r2SCAN+rVV10 predicts that the (0001) surface of SnNb2S4 (R-3m) has a workfunction of 6.03 eV.
DFT-HSE06 predicts that Mg2CdS3 (Fdd2) has a heat of formation of -1.30 eV per atom.
DFT-r2SCAN predicts that LiZr3Pt2N (Fd-3m) has a calculated density of 10.38 g/cc, a decomposition energy ΔEd (compound minus competing phases) of 37 meV atom⁻¹, a crystal binding energy relative to isolated atoms of 6.18 eV per atom and a density of states at the Fermi energy of 0.56 per eV per atom.
DFT-r2SCAN gives Sc15Pd4Al5 (No. 160) a bulk modulus K of 82 GPa.
r2SCAN+rVV10 predicts that Mg3Te4 (No. 166) has a calculated density of 5.10 g/cc, a crystal binding energy relative to isolated atoms of 2.88 eV per atom and a density of states at the Fermi energy of 0.695 per eV per atom.
DFT-r2SCAN predicts that a neutral vacancy on the Pt sublattice in L12 Pt3In (No. 221) (Pt-rich limit) has a formation energy of 1.06 eV.
TASK gives LaYCoAlO6 (No. 7) a computed energy difference ΔEg between the smallest direct and fundamental band gaps in TASK of 0.00 eV.
DFT-r2SCAN gives AgCdF3 (Pnma) a cell volume per atom of 14.7 A^3/atom.
DFT-r2SCAN predicts that Zr3InC2Bi (No. 11) has a net spin moment of 0.00 μ_B/atom.
DFT-HSE06 gives Sr2BeSb2 (No. 62) a computed direct gap Eg^dir of 0.45 eV and a computed band gap including spin-orbit coupling of 0.23 eV.
DFT-HSE06 predicts that Si35C37 (P-4m2) has a heat of formation of -0.22 eV per atom.
DFT-r2SCAN gives LiReO3 (Pccn) a net spin moment of 0.00 μ_B/atom.